## ordered ZnS0.5Se0.5 (P1, triclinic), neutral Se-on-S antisite (site 2 of 3), 36 atoms per supercell, pure elements as reference
PET-OMat-S (machine-learned potential) results
E_form: 0.18 eV

## La2Au (Pnma, orthorhombic), Au-site Ag, substituted fraction x = 1/8
PBEsol results
DOS near E_F (about ±0.4 eV): 1.032 states/eV per atom

## Cs3IrH6(110) surface (Fm-3m, cubic), 12.7 Å thick film
r2SCAN results
electron affinity χ: 1.01 eV

## CoAg7 (Fmmm, orthorhombic)
r2SCAN results
calculated bandgap energy: 0.00 eV

## LaPd4Zn7Ga (P1, triclinic), mid pair
r2SCAN results
DOS near E_F (about ±0.4 eV): 0.427 states/eV per atom
binding energy E_b of the defect pair (negative for attraction): 0.008 eV

## Ta2Nb2C5 (Cm)
PET-OMat-S (machine-learned potential) results
volume per atom: 12.2 Å³/atom

## Bi2Al4O9 (Pbam, orthorhombic), Al-site Co (6-fold site), substituted fraction x = 1/8
PBEsol results
calculated max. energy gap near E_F: 1.267 eV
calculated E_gap (HOMO-LUMO): 1.267 eV

## Zr4VC2N3 (Imm2, orthorhombic), neutral C vacancy (site 1 of 2), calculated in a cell of 30 atoms
r2SCAN results
DOS near E_F (about ±0.4 eV): 0.355 states/eV per atom

## Pt2Pd2Ni5(100) surface (C2/m, monoclinic), 20.8 Å thick film
r2SCAN results
remark: doubtful: it includes the strain energy of another functional's geometry
surface energy γ: 2.15 J/m²

## Mn3Co2IrSi6 (C2/m, monoclinic)
HSE06 results
formation energy per atom: -0.02 eV atom⁻¹

## ScTiSi (P4/nmm, tetragonal), Ti-site Ta, substituted fraction x = 1/8
r2SCAN results
ΔE_sub: 0.14 eV

## Ba2ScBiO6 (Fm-3m, cubic), Bi-site Hf, substituted fraction x = 1/4
MS1 results
largest local magnetic moment (spin contribution): 0.099 Bohr magnetons